First-principles data

tetragonal BaMn2Bi2 (space group I4/mmm, No. 139) by MACE-MPA-0 (machine-learned potential) => volume per atom 28.0 Å^3/atom
rhombohedral ScCd3AlO6 (space group R3m, No. 160), at a pressure of 12 GPa by DFT-PBEsol => volume per atom 12.2 Å^3/atom